## the reaction CH2NH2* → CH2NH* + H* on Mo(321)
RPBE//rev-vdW-DF2 results
activation barrier from the adsorbed reactant: 1.26 eV

## tetragonal LuAu<sub>2</sub> (I4/mmm), r2SCAN structure
r2SCAN + SOC results
product ρλ of resistivity and mean free path (constant mean free path, along a): 16.3 ×10⁻¹⁶ Ω m²
product ρλ of resistivity and mean free path (constant mean free path, along c): 15.0 ×10⁻¹⁶ Ω m²
product ρλ of resistivity and mean free path (constant mean free path, from the conductivity's mean over directions): 15.8 ×10⁻¹⁶ Ω m²